Formula; Symmetry; Case; Functional; Remark; Result
Sc3RhAu2; No. 123; -; r²SCAN+SOC; -; calculated band-gap energy 0.0 eV
LaRu2In2B; No. 123; neutral interstitial He atom, 24-atom simulation cell, with respect to the elemental phases; HSE; doubtful: it includes the strain energy of another functional's geometry; E_f 1.9 eV